Q: What does harmonic transition-state theory on RPBE//rev-vdW-DF2 give for the reaction Co(acac)2* → Co(CH3C(O)CHC(CH2)O)(acac)* + H* on Co/Si-terminated CoSi(100) precovered with 10.2 H per nm² (1.56 nm² cell, acac: acetylacetonate) (remark: may be too fast, as any rise to the separated fragments isn't counted; the reactant is unbound in this method, so this means little)?
A: The 200 °C forward rate constant, log10(k/s⁻¹) is -5.0, the 300 °C forward rate constant, log10(k/s⁻¹) is -2.1 and the 400 °C forward rate constant, log10(k/s⁻¹) is 0.0.

Task: estimate the optB86b-vdW on r²SCAN geometries result for Ge_Al in intermetallic AuAl₂ in Fm3̄m (rich limits set by the pure elements or spontaneous vacancies, ignoring other compounds) (remark: not checked against measurements).
Answer: dissolution energy of Ge from bulk Ge (Au-rich) 0.28 eV and dissolution energy of Ge from bulk Ge (Al-rich) 0.94 eV

Q: What does ωB97M-V/C-PCM//B3LYP-D4 give for the aqueous cleavage of the Si-N bond of SiF3-N(CH3)SiH3 (a cluster model of SiCN) by HF (3 further explicit waters, etchant at 1 mol/L, associative path) (remark: this method missed its lab check)?
A: The TS4 free energy referenced to the infinitely separated reactants (Si–N bond rupture and H transfer, 25 °C) is 8.8 kJ/mol and the ΔG_PC relative to isolated reactants (T = 25 °C) is -74.9 kJ/mol.

Task: estimate the r²SCAN ΔSCF on r²SCAN+rVV10 geometries result for an F atom (in ClF, which has no bond to the surface; bonded to Cl; accepting an H bond from O) of reacted ClF3 (split into ClF (with no bond to the surface) and 2 × F (on Ge)) on OH/H-terminated Ge(100)-(2×1) (one of each per dimer, all OH on the same side of the dimer row) (coverage 0.78 per nm²) (remark: other products may be lower; less sure, as electrons probably drifted into a level that the hole pulls down; a charge-transfer final state, so the main line may lie higher).
Answer: E_B(F 1s) (adsorbate-free surface E_vac = 0, calibrated to one experimental line) 689.55 eV

Q: What does HSE06 on r²SCAN geometries give for GaP (F-43m) with a substitutional beryllium concentration of 1.5×10²¹ cm⁻³ (6.25% of the gallium sublattice) (periodic array of neutral dopants, at the undoped r2SCAN lattice, no spin-orbit coupling) (remark: not checked against measurements)?
A: The dopant scattering strength for holes 0.29 eV from the band edge at scattering vector 0.81 Å⁻¹, as rms matrix element times cell volume is 17 eV Å³.

Q: What does LC-ωPBE-D3(BJ)/SMD//B3LYP-D4 give for the aqueous cleavage of the Si-O bond of SiH2(GeH3)-OH (a cluster model of SiGe) by water (helped by H3PO4) (3 further explicit waters, etchant at 1 mol/L, associative path) (remark: this method missed its lab check)?
A: The Gibbs free energy of activation ΔG‡ at 25 °C for the greatest climb from the reactants or any previously reached minimum is 56.1 kJ/mol and the base-10 logarithm of the per-bond Eyring rate in s⁻¹ at 25 °C and an etchant concentration of 1 mol L⁻¹ is 3.0.

Task: estimate the r²SCAN+rVV10 result for a shorted capacitor of wurtzite Al0.67Sc0.33N (0001) between Mo(110) electrodes (8 cation planes thick, ordered alloy with zigzag chains of the rarer cation, bcc Mo strained to fit the film, abrupt single-domain model, with Hf in place of all the outermost cations at its top interface, polarized toward the top interface, planes counted from the interface that the polarization points away from) (remark: not checked against measurements).
Answer: Fermi-level density of states of cation layer 7 0.0083 per eV per cation and Fermi-level density of states of cation layer 8 0.29 per eV per cation

Q: What does PBEsol on r²SCAN+rVV10 geometries give for a short-circuited capacitor of tetragonal P4mm KNbO₃(001) with Ni-terminated NiAl(001) electrodes (16 cation planes thick, ending in NbO2 below and KO above, CsCl-type NiAl strained to fit the film, abrupt single-domain model, polarized toward the top interface) (remark: the same calculation in HSE06 missed its lab check; sensitive to the k-mesh; carriers spilled into the film in r2SCAN+rVV10, so barriers and fields reflect a pinned band edge, not the interface)?
A: The conduction-band offset from the electrode Fermi level (P away from the interface) is -0.14 eV, the φ_Bn at the interface where P points from the film into the electrode is -0.25 eV, the p-type SBH (polarization away from the interface) is 1.69 eV and the hole SBH at the interface on the head side of the polarization vector is 1.80 eV.